First-principles data

At the r2SCAN level, an extra Co atom in amorphous Al3O3N (charge +2, mean over cells' lowest sites) (remark: a learned potential made the glass) shows a Bader charge of Co of 1.11 e and a net spin moment of 3 μB. At the r2SCAN on r2SCAN+rVV10 geometries level, a Co atom (bonded to H and 4 C, and to 3 Mo of the surface) of intact adsorbed dicobalt hexacarbonyl tert-butylacetylene on bare Mo(110) (coverage 0.65 per nm²) (remark: partly dissociated, with a bond stretched by over 18%) shows a Bader charge of Co (ground state) of 0.43 e, a Bader charge of Co (with the core hole, counting its charge) of 0.31 e and an adsorbate's gain of Bader electrons with the core hole (which overstates the charge transfer) of 0.96. According to r2SCAN on r2SCAN+rVV10 geometries, a surface Co atom (bonded to 9 Co, and to N of the adsorbate; 0.2 Å above the adsorbate-free surface's top heavy atom) beside intact adsorbed N2 on bare Co(0001) (coverage 1.19 per nm²) has a Bader charge of Co (ground state) of 0.11 e, a Bader charge of Co (with the core hole, counting its charge) of 0.03 e, a local spin moment of Co (ground state) of 1.49 μB and a local spin moment of Co (with the core hole) of 0.40 μB. At the r2SCAN level, a single Co interstitial in low-density amorphous SiO$_{2}$ (charge: +1, configurational average over supercells) (remark: the glass is a bond-switching model) shows a Bader charge of Co (at the start of migration) of 0.81 e, a net spin moment (at the start of migration) of 2 μB, a distance from Co to its nearest atom (at the start of migration) of 2.04 Å and a strain energy of the glass (at the start of migration) of 0.54 eV.